Within rev-vdW-DF2, the band of the rock of CH3 bonded to Si (mixed with the antisymmetric Si-C stretch of CH3 bonded to Si; the 3rd highest in wavenumber of 3 such; one mode per cell) at the reacting site after the step O-H* + HfCl4 → O-HfCl3* + HCl on α-cristobalite SiO2(101) with 2.4 OSiMe3 and 2.4 OH per nm² (1.6 nm² cell) (remark: not checked against measurements; one of several forms of this termination; the product may have lower forms) is found to have an integrated IR absorption intensity per cell, polarised along the surface normal of 0.1 km/mol.